DFT results

When trigonal Al5Ba4 (P-3m1) (compare: structure) is calculated with BEEF-vdW against the same structure, the energy above the lower-energy structure in the trial report (BEEF-vdW) is 26 meV/atom.